Q: What does r2SCAN+rVV10 on r2SCAN geometries give for interstitial In in amorphous Si4O5N2 (total charge +1, EF halfway between the band edges, sample mean over cells with the metal at each cell's lowest-energy site) (remark: not checked against measurements; a learned potential made the glass)?
A: The solution energy (against bulk In) is 0.42 eV and the solution energy (against a free In atom) is -2.22 eV.

Q: What does r2SCAN-D4//ωB97X-D3(BJ) give for the gas-phase dissociative electron attachment e⁻ + GaH(OiPr) → Ga(OiPr) + H⁻ (remark: not checked against measurements)?
A: The thermochemical threshold energy at 0 K is 0.52 eV.

Q: What does DFT-r2SCAN give for P at the O position in corundum (alumina) (charge -1, C2 symmetry, atom: the defect's P, with 4 Al as neighbours)?
A: The single-atom (Einstein) wavenumber (stiffest axis, with all other atoms held) is 646 cm-1, the single-atom (Einstein) wavenumber (middle axis, with all other atoms held) is 550 cm-1 and the single-atom (Einstein) wavenumber (softest axis, with all other atoms held) is 349 cm-1.

Task: estimate the detailed balance with unit sticking on rev-vdW-DF2 result for Cu(dmap)2 adsorbed on Al-terminated θ-CuAl2(001) (dmap: 1-dimethylamino-2-propoxide) (remark: this method missed its lab check on binding energies).
Answer: log10 of the desorption rate constant in s⁻¹ (200 °C) -28.9, log10 of the desorption rate constant in s⁻¹ (300 °C) -20.5 and log10 of the desorption rate constant in s⁻¹ (400 °C) -14.7

Task: estimate the optB88-vdW//rev-vdW-DF2 result for the surface reaction CH3C(C)CHC(ads) + O(ads) → CH2C(C)CHC(ads) + OH(ads) on Ru(0001) (remark: the same calculation in rev-vdW-DF2 missed its lab check).
Answer: activation barrier from the separately adsorbed reactants 1.50 eV

Task: estimate the DFT-r2SCAN result for an O atom (neighbours In at 2.08 Å (which has 5 O), In at 2.21 Å (6 O), In at 2.27 Å (4 O), In at 2.35 Å (6 O); 3.32 Å from the defect) at an O vacancy (charge +1; the missing O was bonded to 3 In; nearest metals In at 2.0 Å, In at 2.1 Å, In at 2.5 Å, In at 3.4 Å and In at 3.7 Å) in amorphous In2O3 (a-In2O3) (remark: a learned potential made the glass; this form is never the stable one in HSE06).
Answer: net s spin on the atom (in its PAW sphere) 0.004 electrons and net p spin on the atom (in its PAW sphere) 0.065 electrons

Q: What does HSE06+rVV10 on r2SCAN+rVV10 geometries give for isolated W atom on defective free-standing ML GaSe (one V_Se, upper face) (remark: not checked against measurements; assumes that the spin changes freely; leaving the opening costs more)?
A: The barrier to pass through the sheet from its deepest site is 5.28 eV.

Q: What does RPBE ΔSCF on r2SCAN+rVV10 geometries give for an O atom (bonded to H and C; donating an H bond to N) of intact adsorbed EtCOOH on pristine TiN (100) facet (surface concentration Γ = 0.86 nm⁻²) (remark: not checked against measurements; at best metastable, as a reacted form is lower; the hole is probably overscreened in this small cell)?
A: The core-level O 1s binding-energy shift (relative to O bonded to H and C in gaseous EtCOOH, after adding the adsorbate-free surface's work function) is -3.61 eV.

Q: What does ωB97M-V//ωB97X-D3(BJ) give for O loss from HfOI⁺ to give HfI⁺ in the gas phase (remark: not checked against measurements; spin-contaminated)?
A: The dissociation energy at 0 K is 6.85 eV.

Task: estimate the r2SCAN+rVV10 result for the removal of one surface atom as SiH2(g) on Si(100)-(2×1), with one H on each dimer atom, after adsorbing 0.8 HCl per nm² (1.18 nm² cell) (remark: not checked against measurements; a rebuilt layer, which a real surface needn't reach; an upper bound).
Answer: removal energy (at the easiest site found, with any ligands taken from the surface) 4.85 eV

Q: What does PBE0-D3(BJ)//ωB97X-D3(BJ) give for the reaction GeOF(g) + e⁻ → GeO⁺(g) + F⁻(g) + e⁻ (remark: not checked against measurements)?
A: The thermochemical threshold energy at 0 K is 10.17 eV.

Task: estimate the r2SCAN ΔSCF on HSE06 geometries result for an O atom (bonded to 3 Hf at 2.00 to 2.20 Å; 3.5 Å from the defect's centre; 4.3 Å into the amorphous HfO2 from the interface) at interstitial H (charge -1; 3.0 Å into the amorphous HfO2 from the interface) in a stack of amorphous HfO2/amorphous SiO2 heterostructure (remark: atoms' shifts narrowly missed their lab check; one small model of the interface).
Answer: core-level O 1s binding-energy shift (relative to the mean line inside the amorphous HfO2 without the defect) -0.61 eV

Task: estimate the r2SCAN on r2SCAN+rVV10 geometries result for a surface Cu atom (bonded to 2 O; 0.7 Å below the surface's top heavy atom; one of 12 alike) of pristine Cu2O (111) facet (remark: another termination may be more stable; the surface is metastable, as it has a lower form; less sure, as electrons probably drifted into a level that the hole pulls down).
Answer: Bader charge of Cu (with the core hole, counting its charge) 1.13 e

Task: estimate the HSE06 on r2SCAN+rVV10 geometries result for ZrO2:Y (Pca2₁, 6.25% cation-site substitution, 1.56% of O sites vacant for charge balance) (ε = -2% (biaxial), (001) film, Zr30Y2O63 SQS supercell, uniform P reversal, spacer and polar layers trading places).
Answer: theoretical band gap (at the transition state) 5.08 eV

Task: estimate the DFT-HSE06 result for Na adatom on a freestanding 2H-MoTe2 monolayer (remark: such values missed their lab check).
Answer: transition level above valence band (+1/0) 0.98 eV, transition level below conduction band (+1/0) 0.59 eV and transition level relative to the vacuum level (+1/0) -4.24 eV

Task: estimate the DFT-HSE06 result for a Mo interstitial in wurtzite cadmium sulfide in P63mc (remark: a lower state may be missing; this method missed its lab check on levels).
Answer: zero phonon line (hole capture at charge +2) 1.20 eV, relaxation energy (hole capture at charge +2) 0.92 eV, mean phonon energy (hole capture at charge +2) 24 meV, lower bound on the Huang Rhys factor (hole capture at charge +2) 39.0 and classical barrier to nonradiative capture (hole capture at charge +2) 0.02 eV

Task: estimate the scalar-relativistic MP2 result for an isolated system of one neutral neon atom and one neutral yttrium atom (classical trajectories on the repulsive branch of the lowest potential curve found, at the stated c.m. energy) (remark: not checked against measurements; less sure, as one determinant describes the pair poorly).
Answer: momentum-transfer cross section (at 100 eV) 3.13 Å², momentum-transfer cross section (at 300 eV) 1.78 Å², momentum-transfer cross section (at 1000 eV) 0.892 Å² and momentum-transfer cross section (at 3000 eV) 0.402 Å²

Task: estimate the DFT-HSE06 result for interstitial Cr in beta-Si3N4 in P63/m (remark: a lower state may be missing; this method missed its lab check on levels).
Answer: zero phonon line (electron capture at charge +2) 4.00 eV, relaxation energy (electron capture at charge +2) 0.94 eV, mean phonon energy (electron capture at charge +2) 71 meV, classical barrier to nonradiative capture (electron capture at charge +2) 2.50 eV, emission peak if radiative (electron capture at charge +2) 3.06 eV and emission width at 300 K (electron capture at charge +2) 0.65 eV

Q: What does r2SCAN ΔSCF on r2SCAN+rVV10 geometries give for an Al atom (bonded to C and 2 Cl) of gaseous dichloro(methyl)aluminium (AlMeCl2) (free molecule) (remark: its lab check passed, but lacked some of these elements; its calibration, in a metal, may not carry over)?
A: The core-level Al 2p3/2 binding energy (from the vacuum level, calibrated to one measured line) is 81.54 eV.

Q: What does r2SCAN+rVV10 give for Ru single atom on suspended monolayer h-BN with a single V_B defect (remark: not checked against measurements; leaving the opening costs more)?
A: The barrier to pass through the sheet from where it lands is 2.02 eV.

Q: What does PBEsol ΔSCF on r2SCAN+rVV10 geometries give for a Hf atom (in C9H24HfN3; bonded to 3 N, and to O of the surface) of the adsorbed product of the step O-H* + Hf(NEtMe)4 → O-Hf(NEtMe)3* + HNEtMe on (OH + H)/Ge(100)-(2×1) (one pair per dimer, all OH on one side of the row) (surface concentration Γ = 0.78 nm⁻²) (remark: its lab check passed, but had no case like this; its calibration, in a metal, may not carry over; the product may have lower forms; less sure for a transition metal in a compound)?
A: The core-level Hf 4f7/2 binding energy (from the vacuum level of the adsorbate-free surface, calibrated to one measured line) is 19.66 eV.

Task: estimate the HSE06 ΔSCF on r2SCAN+rVV10 geometries result for a C atom (bonded to 3 H and Si; one of 6 alike) of gaseous bis(trimethylsilyl)selenium (Se(SiMe3)2) (free molecule) (remark: its lab check passed, but lacked some of these elements).
Answer: core-level C 1s binding energy (from the vacuum level, calibrated to one measured line) 289.75 eV and core-level C 1s binding-energy shift (relative to C bonded to 4 H in gaseous CH4) -1.09 eV

Q: What does RPBE-D3//r2SCAN+rVV10 give for HF adsorbed on AlN(10-10) with one OH on each top Al and one H on each top N (molecularly adsorbed at 1.08 per nm²) (remark: not checked against measurements; the surface is metastable, as it has a lower form)?
A: The adsorption energy (negative if bound) is -0.60 eV.

Task: estimate the one-shot HSE06 on r2SCAN+rVV10 orbitals and geometries result for a free-standing (110) film of 6 cation layers cut from tetragonal (P42/nmc) HfO2 (indexed on a 3.6 × 3.6 × 5.2 Å cell, with 1 HF taken up on each face per 26 Å² cell) (remark: not checked against measurements; it may have no barrier to the lower form; the bare film was held to its symmetry; only metastable).
Answer: energy change from the bare film (per HF taken up, negative if favorable) -2.209 eV

Q: What does r2SCAN with semicore states give for an O atom (bonded to 4 Zn at 1.88 to 2.11 Å) in amorphous GaZnO_x (Ga/Zn = 1/5) (undefected host, quenched structure no. 2) (remark: such values missed their lab check; a learned potential made the glass; the sign means little, as η is near 1)?
A: The quadrupole coupling C_Q of ¹⁷O is 2.00 MHz.

Q: What does DFT-PBEsol give for Ca-doped m-Hf0.5Zr0.5O2 (P21/c), 3.12 cat% Ca, with 1.56% compensating O vacancies (polar-phase (001) in-plane lattice, ε∥ = -1%, this phase in its lowest-energy epitaxial orientation, single quasirandom Zr16Hf15CaO63 supercell) (remark: not checked against measurements)?
A: The shortest edge of the pseudocubic cell is 4.988 Å, the middle edge of the pseudocubic cell is 5.192 Å and the longest edge of the pseudocubic cell is 5.332 Å.

Task: estimate the DFT-HSE06 result for an oxygen divacancy in beta-gallium oxide in C2/m (minimum-energy configuration at every charge state) (remark: its two charges lie on unlike sites or axes; not checked against measurements).
Answer: transition level above the valence band top at a hydrostatic volume change of -1.5% (+2/0) 2.914 eV, transition level above the valence band top at a hydrostatic volume change of +1.5% (+2/0) 2.998 eV, transition level above the valence band top at -2% biaxial strain in the (001) plane (+2/0) 2.872 eV, transition level above the valence band top at +2% biaxial strain in the (001) plane (+2/0) 2.960 eV, transition level above the valence band top at -1% strain under uniaxial stress along [100] (+2/0) 2.990 eV and transition level above the valence band top at +1% strain under uniaxial stress along [100] (+2/0) 2.922 eV

Q: What does LAK on r2SCAN geometries give for an O atom (bonded to 2 In and 1 Zn; 2.77 Å from the defect) at an O vacancy holding one H (charge +1; as H on metal; the missing O was bonded to 2 In and 1 Ga; nearest metals In at 2.1 Å, In at 2.4 Å, Zn at 2.6 Å, Ga at 2.7 Å and Zn at 3.1 Å) in a-In–Ga–Zn–O with cation ratio In:Ga:Zn = 2:1:1 (remark: such values missed their lab check; a learned potential made the glass)?
A: The quadrupole coupling C_Q of ¹⁷O is 4.59 MHz.

Q: What does r2SCAN ΔSCF on HSE06 geometries give for an O atom (bonded to 3 Sn at 2.04 to 2.11 Å; 5.7 Å into the rutile SnO2 from the interface) in a stack of amorphous SiO2 on rutile SnO2(101) (remark: atoms' shifts narrowly missed their lab check; one small model of the interface)?
A: The core-level O 1s binding-energy shift (relative to the mean line inside the rutile SnO2) is -0.20 eV.

Task: estimate the CCSD(T)//ωB97X-D3(BJ) result for the reaction ZrOCl(g) + e⁻ → ZrO⁺(g) + Cl⁻(g) + e⁻ (remark: not checked against measurements; some of this molecule's thresholds have a large triples correction).
Answer: thermochemical threshold energy at 0 K 8.09 eV

Q: What does RPBE//rev-vdW-DF2 give for Mo(110) with adsorbed cyclo-C(C)CHCHCHCH (remark: the same calculation in rev-vdW-DF2 missed its lab check)?
A: The formation energy (against CH4(g) and H2(g)) is 7.01 eV.

Q: What does DFT-r2SCAN give for an O atom (bonded to 2 In, 1 Ga and 1 Zn; 2.64 Å from the defect) at an O vacancy holding one H (charge -1; as H on metal; the missing O was bonded to 3 In and 1 Zn; nearest metals Zn at 1.7 Å, In at 2.0 Å, In at 2.3 Å, In at 2.3 Å and Zn at 3.0 Å) in amorphous InGaZnO4 (a-InGaZnO4) (remark: such values missed their lab check; a learned potential made the glass; it may ionize in a larger cell; metals trap two of the electrons, and in HSE06 such forms are almost never as stable as charge +1)?
A: The quadrupole coupling C_Q of ¹⁷O is 3.60 MHz and the field-gradient asymmetry η is 0.89.